Calculations on Mo on S's site in free-standing monolayer MoS2 (2H) under 2% biaxial compression with dielectric-dependent range-separated hybrid r2SCAN yield a favoured charge state q for EF in the middle of the gap of 0.00 e, a maximum stable defect charge q_max of 1 e and a lower limit of the stable charge-state range of -1 e.
With DFT-HSE06, we obtain for Pt on Se's site in free-standing monolayer 2H-WSe2 (remark: a charge is only barely stable) a favoured charge state q for EF in the middle of the gap of 0.00 e, a maximum stable defect charge q_max of 0.00 e and a lower limit of the stable charge-state range of -1 e.
Calculations on a vacancy of Te beside a vacancy of Te across the layer in free-standing monolayer 2H-MoTe2 with rev-vdW-DF2 yield a favoured charge state q for EF in the middle of the gap of 0.00 e.
With r2SCAN+rVV10, we obtain for CO on Se's site in free-standing monolayer 2H-MoSe2 a favoured charge state q for EF in the middle of the gap of 0.00 e.
Calculations on an adatom of Al on free-standing monolayer h-BN with DFT-HSE06 yield a favoured charge state q for EF in the middle of the gap of 0.00 e, a maximum stable defect charge q_max of 1 e and a lower limit of the stable charge-state range of -1 e.